Q: What does r2SCAN+U+rVV10 give for Na2MnBr6 [P2_1/c, monoclinic]?
A: The NN Mn–Br separation is 2.48 Å and the NN Na–Br separation is 2.96 Å.

Task: estimate the DFT-r2SCAN result for Ta2Fe3Al [P6_3/mmc, hexagonal].
Answer: N(EF) with SOC 0.50 per eV per atom and spin-orbit-corrected cohesive energy E_coh 5.65 eV/atom

Task: estimate the DFT-r2SCAN result for La2Ir3Ge5 [Ibam].
Answer: absorption cross section per particle volume (C_abs/V) for a small sphere immersed in water, 400 to 700 nm 13 μm²/μm³ and absorption cross section per particle volume (C_abs/V) for a small sphere immersed in water, 700 to 1350 nm 6.4 μm²/μm³

Task: estimate the DFT-r2SCAN result for SrGeP2 [C2/c, monoclinic].
Answer: NN Ge–P separation 2.31 Å and NN Sr–P separation 3.02 Å